compound  case  functional  remark  result
the reaction cyclo[CCCH2CHCCCHCH2]* → CCHCH2CCCH2CHC* on Rh(211)  -  RPBE//rev-vdW-DF2  -  Ea from the adsorbed reactant 0.92 eV
RhF* → Rh* + F* on the Al,Rh-terminated (110) face of RhAl  -  optB88-vdW//rev-vdW-DF2  the same calculation in rev-vdW-DF2 missed its lab check  Ea from the adsorbed reactant 0.38 eV
the reaction CH3NC(CH3)NCH* → CH3CNCH3* + HCN* on Ru(10-11)  -  rev-vdW-DF2  this method missed its lab check  Ea from the adsorbed reactant 0.59 eV
dissociation of adsorbed CH3CCH2 into CH2CCH2* and H* on Al-terminated θ-CuAl2(001)  -  optB88-vdW//rev-vdW-DF2  the same calculation in rev-vdW-DF2 missed its lab check  Ea from the adsorbed reactant 1.52 eV
AlCl2I(a) → AlCl2(a) + I(a) on the Al-terminated (110) face of Al3Ta  -  RPBE//rev-vdW-DF2  -  Ea from the adsorbed reactant 0.34 eV; Ea,app (from the gas-phase reactant) -1.15 eV
the reaction Mo(PF3)6* → Mo(PF3)5* + PF3* on Mo(110)  -  optB88-vdW//rev-vdW-DF2  the same calculation in rev-vdW-DF2 missed its lab check; only an estimate, as no saddle converged; a reactant or product has no intact minimum; further bonds break past the saddle  Ea from the adsorbed reactant 0.95 eV; Ea,app (from the gas-phase reactant) 0.30 eV
CHCC(C)CHCHC* dissociation to CCHCHC(C)CC* + H* at the (211) surface of iridium  -  RPBE//rev-vdW-DF2  -  Ea from the adsorbed reactant 0.99 eV
dissociation of adsorbed Mo(NH)Br into adsorbed MoNBr and H on Mo/N-terminated β-Mo2N(001)  -  r2SCAN+rVV10//rev-vdW-DF2  the same calculation in rev-vdW-DF2 missed its lab check  Ea from the adsorbed reactant 1.08 eV
reaction Me-amd* → CH3NC(CH3)NCH2* + H* on Ni/Si-terminated NiSi(111)  Me-amd: N,N'-dimethylacetamidinate  rev-vdW-DF2  this method missed its lab check  Ea from the adsorbed reactant 1.38 eV
Cu(P(CH3)3)* → Cu* + P(CH3)3* on Cu(111)  -  optB88-vdW//rev-vdW-DF2  the same calculation in rev-vdW-DF2 missed its lab check  Ea from the adsorbed reactant 0.71 eV
cyclo[CH2CH2CHCHCH]* dissociation to CpH* and H* over Al/Ni-terminated NiAl(110)  -  RPBE//rev-vdW-DF2  -  Ea from the adsorbed reactant 0.62 eV
decomposition of chemisorbed or physisorbed CH3NH to surface-bound CH3N and H on Co/Si-terminated CoSi2(110)  -  optB88-vdW//rev-vdW-DF2  the same calculation in rev-vdW-DF2 missed its lab check  Ea from the adsorbed reactant 1.13 eV
the reaction acac* → CH3C(O)CC(CH3)O* + H* on Al-terminated RuAl(100)  acac: acetylacetonate  rev-vdW-DF2  this method missed its lab check  Ea from the adsorbed reactant 0.95 eV
reaction chain-C6* → CCCCC* + C* on Si-terminated MnP-type RhSi(011) (axes b < a < c)  chain-C6: a chain of bare carbon atoms  RPBE//rev-vdW-DF2  -  Ea from the adsorbed reactant 2.14 eV
the reaction CH3C* → CH3* + C* on Al/Co-terminated CoAl(110)  -  RPBE//rev-vdW-DF2  -  Ea from the adsorbed reactant 1.86 eV
WOF2* dissociation to WF2* + O* at the (110) surface of tungsten  -  r2SCAN+rVV10//rev-vdW-DF2  the same calculation in rev-vdW-DF2 missed its lab check; the barrier may be too low, as DFT didn't follow the whole path  Ea from the adsorbed reactant 0.27 eV; Ea,app (from the gas-phase reactant) -4.80 eV